Simulation summary

non-crystalline In-Zn oxide of metal composition In:Zn = 1:1, In atom (bonded to 5 O; 3.20 Å from the defect) at an O vacancy with one H 2.2 Å away (charge -1; as H on metal; the missing O was bonded to 2 In and 1 Zn; the metals nearest to the vacant site are In at 1.6 Å, In at 1.8 Å, Zn at 2.3 Å, In at 3.2 Å and In at 3.3 Å) / HSE06 on r2SCAN geometries (remark: such values missed their lab check, which had only other elements; a learned potential made the glass; the structure isn't a minimum in HSE06; it may ionize in a larger cell; metals trap two of the electrons, and in HSE06 such forms are almost never as stable as charge +1) / ¹¹⁵In quadrupolar coupling constant C_Q 310 MHz
amorphous phase of In-Ga-Zn-O with 2:3:1 cation stoichiometry, In atom (bonded to 5 O; to 6 O without the defect; 2.36 Å from the defect) at an O vacancy holding one H (charge -1; as H on metal; the missing O was bonded to 2 In and 1 Ga; nearest metals In at 1.6 Å, Ga at 2.4 Å, In at 2.4 Å, Ga at 2.8 Å and Zn at 3.1 Å) / LAK on r2SCAN geometries (remark: such values missed their lab check, which had only other elements; a learned potential made the glass; metals trap two of the electrons, and in HSE06 such forms are almost never as stable as charge +1) / ¹¹⁵In quadrupolar coupling constant C_Q 207 MHz
amorphous In-Ga oxide (In:Ga = 2:1), In atom (bonded to 6 O; 3.38 Å from the defect) at an O vacancy holding one H (charge +1; as H on metal; the missing O was bonded to 2 In and 1 Ga; nearest metals Ga at 1.9 Å, In at 2.1 Å, In at 2.2 Å, In at 3.4 Å and In at 3.6 Å) / LAK on r2SCAN geometries (remark: such values missed their lab check, which had only other elements; a learned potential made the glass; the sign means little, as η is near 1) / ¹¹⁵In quadrupolar coupling constant C_Q 304 MHz
In2O3 with an amorphous structure, In atom (bonded to 5 O at 2.05 to 2.28 Å) (the higher in coupling of 2 such), defect-free, melt-quenched sample 5 / HSE06 on r2SCAN geometries (remark: such values missed their lab check, which had only other elements; a learned potential made the glass) / ¹¹⁵In quadrupolar coupling constant C_Q 157 MHz
non-crystalline In-Ga oxide of metal composition In:Ga = 1:2, In atom (with a share of the trapped electrons; neighbours O at 2.12, 2.19 and 2.28 Å; H at 2.18 Å; nearest metal In at 2.87 Å; 2.06 Å from the defect) at an O vacancy holding one H (charge -1; as H on metal; the missing O was bonded to 1 In and 2 Ga; nearest metals Ga at 1.8 Å, In at 2.1 Å, Ga at 2.4 Å, In at 3.0 Å and Ga at 3.6 Å) / DFT-r2SCAN (remark: such values missed their lab check, which had only other elements; a learned potential made the glass; it may ionize in a larger cell; metals trap two of the electrons, and in HSE06 such forms are almost never as stable as charge +1) / ¹¹⁵In quadrupolar coupling constant C_Q -322 MHz / η (EFG) 0.35
amorphous In-Ga-Zn oxide (In:Ga:Zn = 3:1:1), In atom (bonded to 5 O; to 6 O without the defect; 2.21 Å from the defect) at an O vacancy (charge +2; the missing O was bonded to 3 In; nearest metals In at 2.2 Å, In at 2.5 Å, In at 3.1 Å, Ga at 3.5 Å and In at 3.5 Å) / LAK on r2SCAN geometries (remark: such values missed their lab check, which had only other elements; a learned potential made the glass) / ¹¹⁵In quadrupolar coupling constant C_Q -144 MHz
non-crystalline In-Ga oxide of metal composition In:Ga = 1:1, In atom (bonded to 6 O at 2.10 to 2.24 Å), defect-free, melt-quenched sample 6 / HSE06 on r2SCAN geometries (remark: such values missed their lab check, which had only other elements; a learned potential made the glass) / ¹¹⁵In quadrupolar coupling constant C_Q 98 MHz
non-crystalline In-Zn oxide of metal composition In:Zn = 2:1, In atom (bonded to 6 O; 2.61 Å from the defect) at an O vacancy holding two H (charge +2; as one H on metal and a hydroxyl; the missing O was bonded to 4 In; nearest metals In at 1.9 Å, In at 2.0 Å, In at 2.4 Å, In at 2.6 Å and In at 3.3 Å) / DFT-r2SCAN (remark: such values missed their lab check, which had only other elements; a learned potential made the glass; includes a lasting rearrangement of the glass; the sign means little, as η is near 1) / ¹¹⁵In quadrupolar coupling constant C_Q 185 MHz / η (EFG) 0.94
amorphous phase of In-Ga-Zn-O with 3:2:1 cation stoichiometry, In atom (bonded to 6 O at 2.07 to 2.50 Å), defect-free, melt-quenched sample 6 / DFT-r2SCAN (remark: such values missed their lab check, which had only other elements; a learned potential made the glass) / ¹¹⁵In quadrupolar coupling constant C_Q -254 MHz / η (EFG) 0.55
amorphous In-Ga oxide (In:Ga = 3:1), In atom (bonded to 6 O; 3.72 Å from the defect) at an O vacancy holding one H (charge +1; as H on metal; the missing O was bonded to 3 In and 1 Ga; nearest metals Ga at 2.0 Å, In at 2.1 Å, In at 2.2 Å, In at 2.4 Å and In at 3.6 Å) / DFT-r2SCAN (remark: such values missed their lab check, which had only other elements; a learned potential made the glass) / ¹¹⁵In quadrupolar coupling constant C_Q 249 MHz / η (EFG) 0.28
InGaZnO4 with an amorphous structure, In atom (with a share of the trapped electrons; neighbours O at 2.09, 2.15, 2.19 and 2.45 Å; nearest metal Zn at 2.65 Å; 1.82 Å from the defect) at an O vacancy holding one H (charge -1; as H on metal; the missing O was bonded to 2 In, 1 Ga and 1 Zn; nearest metals In at 1.8 Å, Zn at 1.9 Å, Ga at 2.3 Å, In at 2.6 Å and Zn at 3.0 Å) / DFT-r2SCAN (remark: such values missed their lab check, which had only other elements; a learned potential made the glass; it may ionize in a larger cell; metals trap two of the electrons, and in HSE06 such forms are almost never as stable as charge +1) / ¹¹⁵In quadrupolar coupling constant C_Q -300 MHz / η (EFG) 0.28
non-crystalline In-Zn oxide of metal composition In:Zn = 1:5, In atom (bonded to 4 O; 3.48 Å from the defect) at an O vacancy (charge 0; the missing O was bonded to 2 In and 2 Zn; nearest metals In at 1.5 Å, Zn at 2.0 Å, In at 2.5 Å, Zn at 2.5 Å and Zn at 3.3 Å) / DFT-r2SCAN (remark: such values missed their lab check, which had only other elements; a learned potential made the glass; includes a lasting rearrangement of the glass) / ¹¹⁵In quadrupolar coupling constant C_Q -112 MHz / η (EFG) 0.18
non-crystalline In-Zn oxide of metal composition In:Zn = 5:1, In atom (bonded to 5 O at 2.06 to 2.21 Å) (the lower in coupling of 2 such), defect-free, melt-quenched sample 6 / DFT-r2SCAN (remark: such values missed their lab check, which had only other elements; a learned potential made the glass) / ¹¹⁵In quadrupolar coupling constant C_Q -208 MHz / η (EFG) 0.58
amorphous In-Ga-Zn oxide (In:Ga:Zn = 10:1:1), In atom (bonded to 5 O; to 6 O without the defect; 2.24 Å from the defect) at an O vacancy with one H 2.7 Å away (charge -1; as H on metal; the missing O was bonded to 3 In; the metals nearest to the vacant site are Ga at 1.6 Å, In at 2.1 Å, In at 2.1 Å, In at 2.2 Å and In at 3.9 Å) / HSE06 on r2SCAN geometries (remark: such values missed their lab check, which had only other elements; a learned potential made the glass; it may ionize in a larger cell; metals trap two of the electrons, and in HSE06 such forms are almost never as stable as charge +1) / ¹¹⁵In quadrupolar coupling constant C_Q -269 MHz
amorphous In-Ga-Zn oxide (In:Ga:Zn = 5:1:3), In atom (bonded to 6 O; 2.49 Å from the defect) at interstitial H (charge -1; as a hydroxyl; nearest metals In at 2.5 Å, In at 2.5 Å, Zn at 2.5 Å, In at 2.6 Å and In at 2.7 Å) / HSE06 on r2SCAN geometries (remark: such values missed their lab check, which had only other elements; a learned potential made the glass; it may ionize in a larger cell; metals trap two of the electrons, and in HSE06 such forms are almost never as stable as charge +1; includes a lasting rearrangement of the glass) / ¹¹⁵In quadrupolar coupling constant C_Q 113 MHz
amorphous phase of In-Ga-Zn-O with 4:1:1 cation stoichiometry, In atom (bonded to 5 O at 2.09 to 2.32 Å), defect-free, melt-quenched sample 5 / HSE06 on r2SCAN geometries (remark: such values missed their lab check, which had only other elements; a learned potential made the glass) / ¹¹⁵In quadrupolar coupling constant C_Q -230 MHz
amorphous In-Ga-Zn oxide (In:Ga:Zn = 3:1:2), In atom (bonded to 6 O; 3.47 Å from the defect) at an O vacancy holding two H (charge +2; as one H on metal and a hydroxyl; the missing O was bonded to 4 In; nearest metals In at 2.1 Å, In at 2.3 Å, In at 2.3 Å, In at 2.6 Å and Ga at 3.5 Å) / DFT-r2SCAN (remark: such values missed their lab check, which had only other elements; a learned potential made the glass) / ¹¹⁵In quadrupolar coupling constant C_Q -369 MHz / η (EFG) 0.41
non-crystalline In-Zn oxide of metal composition In:Zn = 1:2, In atom (bonded to 5 O; 3.70 Å from the defect) at an O vacancy (charge 0; the missing O was bonded to 3 Zn; nearest metals Zn at 1.5 Å, Zn at 1.7 Å, Zn at 1.7 Å, Zn at 2.9 Å and Zn at 3.2 Å) / DFT-r2SCAN (remark: such values missed their lab check, which had only other elements; a learned potential made the glass; the sign means little, as η is near 1) / ¹¹⁵In quadrupolar coupling constant C_Q -283 MHz / η (EFG) 0.91
amorphous In-Ga-Zn oxide (In:Ga:Zn = 2:1:3), In atom (with a share of the trapped electrons; neighbours O at 2.13, 2.36, 2.37 and 2.41 Å; nearest metal Zn at 3.17 Å; 2.02 Å from the defect) at an O vacancy (charge 0; the missing O was bonded to 2 In and 1 Zn; nearest metals In at 2.0 Å, Zn at 2.3 Å, In at 2.6 Å, Zn at 2.6 Å and In at 3.0 Å) / LAK on r2SCAN geometries (remark: such values missed their lab check, which had only other elements; a learned potential made the glass; it may ionize in a larger cell) / ¹¹⁵In quadrupolar coupling constant C_Q -237 MHz / η (EFG) 0.25
amorphous In-Ga-Zn oxide (In:Ga:Zn = 1:4:1), In atom (bonded to 6 O; 4.00 Å from the defect) at an O vacancy holding two H (charge +2; as one H on metal and a hydroxyl; the missing O was bonded to 2 Ga and 1 Zn; nearest metals Ga at 1.8 Å, Ga at 1.9 Å, Zn at 2.6 Å, Ga at 2.9 Å and Ga at 3.7 Å) / LAK on r2SCAN geometries (remark: such values missed their lab check, which had only other elements; a learned potential made the glass) / ¹¹⁵In quadrupolar coupling constant C_Q -248 MHz
amorphous In-Ga oxide (In:Ga = 1:5), In atom (bonded to 6 O; 3.70 Å from the defect) at an O vacancy (charge +2; the missing O was bonded to 3 Ga; nearest metals Ga at 1.9 Å, Ga at 1.9 Å, Ga at 2.0 Å, Ga at 3.5 Å and Ga at 3.6 Å) / HSE06 on r2SCAN geometries (remark: such values missed their lab check, which had only other elements; a learned potential made the glass) / ¹¹⁵In quadrupolar coupling constant C_Q -168 MHz